{"formula": "lithium cadmium niobium oxide (Li2CdNb2O7)", "sg": "I4/mmm", "case": "using the Li2SrNb2O7 cell parameters", "xc": "WC", "remark": "doubtful", "reciprocal of the direction-averaged inverse hole effective mass [mₑ]": 2.229}
{"formula": "NiAs-type chromium monoantimonide", "xc": "r2SCAN", "electronic DOS in a window of about ±0.2 eV centered on the Fermi energy [states/eV per atom]": 0.462, "Fermi-surface average of vF [10⁵ m/s]": 4.674, "spin polarization near the Fermi level [%]": 74.73, "maximum spin magnetic moment on a single atom [μB]": 3.378, "lab value": "ordered moment = 2.7 μB (B8_1 (NiAs type), for Cr, given as 2S, below Neel point, neutron diffraction)"}
{"formula": "cobalt zinc oxide (CoZnO2)", "sg": "P-6m2", "xc": "rigid-ion Morse (force field)", "remark": "doubtful: it relaxed to a cell whose proportions differ from the given one's by over 8%", "single-crystal elastic constant C44 [GPa]": 91.93, "Poisson's ratio (Voigt–Reuss–Hill average)": 0.357, "aggregate compressional wave velocity VP [km/s]": 5.901, "polycrystalline transverse sound velocity [km/s]": 2.785, "Debye characteristic temperature from elastic data [K]": 419.9}
{"formula": "CrB-type strontium monosilicide", "xc": "PET-OMat-S (machine-learned potential)", "remark": "without LO-TO splitting", "highest Γ-point phonon frequency [cm⁻¹]": 352}
{"formula": "titanium ruthenium oxide (TiRuO3)", "sg": "R3c", "case": "-2% equibiaxial strain in (0001)", "xc": "r2SCAN", "cell parameter a [Å]": 4.782, "lattice parameter c [Å]": 15.32, "volumetric mass density [g/cc]": 6.467, "mean nearest-neighbor separation [Å]": 1.961, "shortest O–neighbor distance in the first coordination shell [Å]": 1.942, "longest O–neighbour distance in the first coordination sphere [Å]": 2.102}
{"formula": "GaAl2BP4", "sg": "Cm", "xc": "PBE", "average P-site bond length (first coordination sphere) [Å]": 2.253}
{"formula": "Hf3ZrO8", "sg": "P4/mmm", "xc": "GW (G0W0@PBE)", "computed minimum direct band gap [eV]": 4.974}
{"formula": "In4Al2P3Sb3", "sg": "P3m1", "xc": "PET-OMAD-S (machine-learned potential)", "formation energy [eV per atom]": -0.14}
{"formula": "W4SeTe7", "sg": "Pm", "case": "+1.5% equibiaxial strain in (001)", "xc": "PBE+D3(BJ)", "electronic DOS in a window of about ±0.4 eV centered on the Fermi energy [states/eV per atom]": 0.304, "energy difference ΔE with respect to the unstrained lattice [meV atom⁻¹]": 5.518, "average in-plane stress (tensile positive) [GPa]": 2.458}
{"formula": "cubic HfO2", "sg": "Fm-3m", "xc": "PBEsol", "volumetric mass density [g/cc]": 10.88, "lab value": "density = 10.3 g/cm³ (fluorite, high-temperature phase)"}
{"formula": "Ga2TeSe", "case": "ultrathin sheet", "xc": "revPBE", "remark": "doubtful", "electron affinity χ [eV]": 4.21}
{"formula": "SnSiGe2", "sg": "P-4m2", "case": "(001) biaxial strain, ε∥ = +2%, ε⊥ = 0", "xc": "PBE", "computed bandgap energy [eV]": 0.00}
{"formula": "plumbous oxide (PbO)", "case": "ultrathin sheet", "xc": "PBE", "ionization potential (IP) [eV]": 4.51}
{"formula": "gallium aluminum antimonide (GaAlSb2)", "sg": "Cm", "case": "(001) biaxial strain, ε∥ = +2.4%, ε⊥ = 0", "xc": "PET-MAD-S 1.6 (machine-learned potential)", "energy difference ΔE with respect to the unstrained lattice [meV atom⁻¹]": 11.85, "average in-plane stress (tensile positive) [GPa]": 2.597}
{"formula": "Pd-Ni-Al compound PdNiAl4", "sg": "P4/mmm", "xc": "LDA (VWN)", "electronic DOS in a window of about ±0.2 eV centered on the Fermi energy [states/eV per atom]": 0.456}
{"formula": "AgCuO4", "sg": "Imma", "case": "+2% uniaxial strain along [010], other dimensions held", "xc": "PBE", "computed bandgap energy [eV]": 0.00}
{"formula": "Sr3InCoO6", "sg": "R-3c", "xc": "PBE+U", "formation energy [eV per atom]": -2.51}
{"formula": "hafnium zirconium tin sulfide (HfZrSn2S8)", "sg": "Pm", "case": "-2% equibiaxial strain in (001)", "xc": "r2SCAN+D3(BJ)", "computed minimum direct band gap [eV]": 1.472}
{"formula": "metallic silver (Ag)", "xc": "PBE", "bulk elastic modulus [GPa]": 91, "lab value": "bulk modulus = 100.7 GPa (fcc)"}
{"formula": "CdHgI4", "sg": "P-4m2", "case": "-1.5% biaxial strain in the (001) plane", "xc": "PBE+D3", "mean atomic volume [Å3/atom]": 41.5}
{"formula": "Mo-Pt-Cu compound Mo2Pt2Cu", "sg": "I4mm", "xc": "SevenNet-0 (machine-learned potential)", "single-crystal elastic constant C44 [GPa]": 75.37}
{"formula": "CuPt-ordered InGaP2", "xc": "PBEsol", "mean atomic volume [Å3/atom]": 22.7}
{"formula": "Ge2ZrHfO6", "sg": "Amm2", "xc": "r2SCAN", "mean atomic volume [Å3/atom]": 14.0}
{"formula": "calcium lead hafnium oxide (CaPbHf2O6)", "sg": "Amm2", "case": "under 2.5 GPa", "xc": "r2SCAN", "mean atomic volume [Å3/atom]": 13.3}